Simulation summary

- La5AsTe4 [I4/mmm]: DFT (r2SCAN) transition temperature Tc calculated with μ* set to 0.10 0.26 K, transition temperature Tc calculated with μ* set to 0.16 0.00 K
- Zr5CuBi3 [P63/mcm, #193]: DFT (r2SCAN) transition temperature Tc calculated with μ* set to 0.10 0.13 K, transition temperature Tc calculated with μ* set to 0.16 0.00 K
- V2WMo2 [R-3m, #166]: PBEsol with spin–orbit coupling transition temperature Tc calculated with μ* set to 0.10 0.00 K, transition temperature Tc calculated with μ* set to 0.16 0.00 K
- Pt5HgP [P4/mmm, #123]: PBEsol with spin–orbit coupling transition temperature Tc calculated with μ* set to 0.10 0.00 K, transition temperature Tc calculated with μ* set to 0.16 0.00 K
- ScMgRh4Al2 [P4/mmm, #123]: DFT (r2SCAN) transition temperature Tc calculated with μ* set to 0.10 0.00 K, transition temperature Tc calculated with μ* set to 0.16 0.00 K
- HfNi2Si2 [I4/mmm, #139]: DFT (r2SCAN) transition temperature Tc calculated with μ* set to 0.10 0.10 K, transition temperature Tc calculated with μ* set to 0.16 0.00 K
- SrAu5 [P6/mmm]: DFT (r2SCAN) transition temperature Tc calculated with μ* set to 0.10 0.76 K, transition temperature Tc calculated with μ* set to 0.16 0.23 K
- half-Heusler MgCuSb [F-43m]: PBEsol with spin–orbit coupling transition temperature Tc calculated with μ* set to 0.10 0.00 K, transition temperature Tc calculated with μ* set to 0.16 0.00 K
- Sn2Se3 [P-3m1, #164]: DFT (r2SCAN) transition temperature Tc calculated with μ* set to 0.10 3.6 K, transition temperature Tc calculated with μ* set to 0.16 1.9 K
- Ni3PtSi4 [P21/m, #11]: DFT (r2SCAN) transition temperature Tc calculated with μ* set to 0.10 0.00 K, transition temperature Tc calculated with μ* set to 0.16 0.00 K
- Mg2Ni3Ga [R-3m]: DFT (r2SCAN) transition temperature Tc calculated with μ* set to 0.10 0.00 K, transition temperature Tc calculated with μ* set to 0.16 0.00 K
- ZrW2 [Fd-3m]: DFT (r2SCAN) transition temperature Tc calculated with μ* set to 0.10 0.00 K, transition temperature Tc calculated with μ* set to 0.16 0.00 K
- Sc4SbTe3 [I4/mmm, #139]: DFT (r2SCAN) transition temperature Tc calculated with μ* set to 0.10 0.60 K, transition temperature Tc calculated with μ* set to 0.16 0.00 K
- NbPd2 [Immm, #71]: DFT (r2SCAN) transition temperature Tc calculated with μ* set to 0.10 0.73 K, transition temperature Tc calculated with μ* set to 0.16 0.00 K
- Zr6RuTe2 [P-62m, #189]: DFT (r2SCAN) transition temperature Tc calculated with μ* set to 0.10 3.0 K, transition temperature Tc calculated with μ* set to 0.16 1.3 K
- MnP-type PtGe [Pnma, #62]: PBEsol with spin–orbit coupling transition temperature Tc calculated with μ* set to 0.10 0.21 K, transition temperature Tc calculated with μ* set to 0.16 0.00 K
- BaIrIn2 [Cmcm, #63]: DFT (r2SCAN) transition temperature Tc calculated with μ* set to 0.10 0.51 K, transition temperature Tc calculated with μ* set to 0.16 0.00 K
- ScMo2AlC2 [P63/mmc, #194]: DFT (r2SCAN) transition temperature Tc calculated with μ* set to 0.10 5.5 K, transition temperature Tc calculated with μ* set to 0.16 2.4 K
- ThIrSi3 [I4mm, #107]: DFT (r2SCAN) transition temperature Tc calculated with μ* set to 0.10 2.7 K, transition temperature Tc calculated with μ* set to 0.16 0.90 K
- Y4AsPSe2 [P2/m, #10]: DFT (r2SCAN) transition temperature Tc calculated with μ* set to 0.10 0.00 K, transition temperature Tc calculated with μ* set to 0.16 0.00 K
- Ba2IrCu [R3m, #160]: DFT (r2SCAN) transition temperature Tc calculated with μ* set to 0.10 0.00 K, transition temperature Tc calculated with μ* set to 0.16 0.00 K
- Ti7TaN8 [Fm-3m]: DFT (r2SCAN) transition temperature Tc calculated with μ* set to 0.10 20 K, transition temperature Tc calculated with μ* set to 0.16 14 K
- YNi2Si2 [I4/mmm, #139]: DFT (r2SCAN) transition temperature Tc calculated with μ* set to 0.10 0.67 K, transition temperature Tc calculated with μ* set to 0.16 0.00 K
- Mo3B2 [P4/mbm, #127]: DFT (r2SCAN) transition temperature Tc calculated with μ* set to 0.10 9.0 K, transition temperature Tc calculated with μ* set to 0.16 4.5 K
- La3NiPd2Sn3 [P-62m, #189]: DFT (r2SCAN) transition temperature Tc calculated with μ* set to 0.10 0.00 K, transition temperature Tc calculated with μ* set to 0.16 0.00 K
- Hf2AlN MAX phase: PBEsol with spin–orbit coupling transition temperature Tc calculated with μ* set to 0.10 0.13 K, transition temperature Tc calculated with μ* set to 0.16 0.00 K
- TiNiAs [Pnma, #62]: DFT (r2SCAN) transition temperature Tc calculated with μ* set to 0.10 0.92 K, transition temperature Tc calculated with μ* set to 0.16 0.14 K
- AlTi3N4 [Pm-3m, #221]: DFT (r2SCAN) transition temperature Tc calculated with μ* set to 0.10 13 K, transition temperature Tc calculated with μ* set to 0.16 7.0 K
- Al5Si [Cmmm, #65]: DFT (r2SCAN) transition temperature Tc calculated with μ* set to 0.10 6.2 K, transition temperature Tc calculated with μ* set to 0.16 2.8 K
- MgIr2 [P63/mmc]: PBEsol with spin–orbit coupling transition temperature Tc calculated with μ* set to 0.10 2.1 K, transition temperature Tc calculated with μ* set to 0.16 0.72 K
- CrSi2-type NbGe2: DFT (r2SCAN) transition temperature Tc calculated with μ* set to 0.10 7.9 K, transition temperature Tc calculated with μ* set to 0.16 4.1 K
- Pd5Se4 [P21/c, #14]: DFT (PBEsol) transition temperature Tc calculated with μ* set to 0.10 0.00 K, transition temperature Tc calculated with μ* set to 0.16 0.00 K